| Formula | Space group | Case | Theory | Remark | Result |
|---|---|---|---|---|---|
| monoclinic Mg2PdGa3 | Cm, no. 8 | (31-1) surface | DFT-r2SCAN | - | surface energy per unit area 0.91 J/m2 |
| cubic HfCo3 | Pm-3m, no. 221 | (111) surface | DFT-r2SCAN | on (111), N next to Hf, H to Co | r2SCAN energy of NH3 fragments coadsorbed on neighboring sites -1.63 eV |
| orthorhombic Sr4In6O13 | Iba2, no. 45 | - | DFT-HSE06 | - | calculated direct gap E_g^dir 1.85 eV; mass density 6.06 g/cm^3; formation energy with respect to competing phases 78 meV/atom |
| Pb3Mo15Se19 | P21/m | - | DFT-r2SCAN | - | mass density 6.91 g/cm^3; formation energy with respect to competing phases -1 meV/atom; cohesive energy 4.41 eV atom⁻¹ |
| Y(SeH)2Br | P21/m | - | TASK | - | calculated E_g^dir − E_g (TASK) 0.00 eV |
| monoclinic Sc2SeS2 | C2/m, no. 12 | (131) surface | DFT-r2SCAN | - | surface energy per unit area 0.52 J/m2 |
| γ-molybdenum monocarbide | P-6m2, no. 187 | (10-10) surface | DFT-r2SCAN | - | surface energy per unit area 3.09 J/m2 |
| MgTiN2 | R-3m | - | G0W0 with the Wannier-Mott model (from r2SCAN) | estimated for the indirect exciton, with the direct one at 2.52 eV, and with the binding by the Wannier-Mott model | calculated E_g^opt (G0W0+BSE) 1.33 eV |